Crystal  Space group  Case  Method  Remark  K0 [GPa]  observed
LuGaO3  #12  -  SevenNet-0 (machine-learned potential)  -  132  -
niobium metal (Nb)  #229  -  DFT (LDA)  doubtful  190  bulk modulus = 170.3 GPa (bcc, polycrystal, 298 K)
Pd3NiSi8  #65  -  SevenNet-l3i5 (machine-learned potential)  -  126  -
La2MnVO6  R-3  -  PET-OMat-S (machine-learned potential)  -  140  -
TaNbCo6Al4  Pmm2  -  PET-OMat-S (machine-learned potential)  -  166  -
ZnSiO3  Imm2  started as Imm2  DFT-PBEsol  -  213  ZnSiO3 (ilmenite): bulk modulus = 216 GPa (K' assumed 4, static compression XRD)
Ag2ZnSiSe4  P1  -  MACE-MPA-0+D3(BJ) (machine-learned potential)  -  36  -
GeSiP2O  #9  -  DFT-PBEsol  -  33  -
HfTaNb2N4  #166  -  MACE-MPA-0 (machine-learned potential)  -  321  -
Ge5Si9  #160  -  MACE-MPA-0 (machine-learned potential)  -  80  -
MgCuPI  P4/mmm  -  PET-OMat-S (machine-learned potential)  doubtful: the cell is unstable against strain in DFT  62  -
Al4P3As  Amm2  -  DFT-PBEsol  -  83  -
Li3Fe3PdO8  #166  -  PET-OMat-S (machine-learned potential)  -  100  -
Al3P2As  I-4m2  -  DFT (LDA)  -  85  -
CuAu-I-type Ga2AsSb  -  on the lattice of Ga2PSb  PET-OMat-S (machine-learned potential)  -  68  -
rock salt tin antimonide  -  -  MS2  -  63  -
BiSb7  #160  -  DFT (LDA)  -  47  -
Sr3AsBi  #221  -  r2SCAN+SOC  -  30  -
Na2BiSbO4  #1  -  MACE-MPA-0+D3(BJ) (machine-learned potential)  -  48  -
PtIrNi2Si4  #6  -  MACE-MPA-0 (machine-learned potential)  -  177  -
Bi2RuFeO6  R3  -  PET-OMat-S (machine-learned potential)  -  104  -
CsCl-type AuMg  -  -  PET-OMat-S (machine-learned potential)  -  81  -
3R-tungsten diselenide  -  -  rev-vdW-DF2  -  50  WSe2 (P63/mmc): bulk modulus = 72 GPa
InCuSnBi  #156  -  MACE-MPA-0 (machine-learned potential)  -  37  -
zinc germanium nitride (ZnGeN2)  #160  -  PBE+D3(BJ)  -  151  -
TiSF2  #123  on the lattice of HfSF2  DFT-PBEsol  -  43  -
Al4Te2SeS  #156  -  PET-MAD-S 1.6+D3(BJ) (machine-learned potential)  -  28  -
GaAlP2  #115  -  DFT-PBE  -  77  -
SiMoN2  #166  -  PET-OMAD-S (machine-learned potential)  -  313  -
Co7Cu3  #156  -  PET-OMat-S (machine-learned potential)  -  171  -
GaBP2  #115  -  DFT (LDA)  -  124  -
strontium hydride chloride (SrHCl)  #194  -  DFT-PBE  -  34  -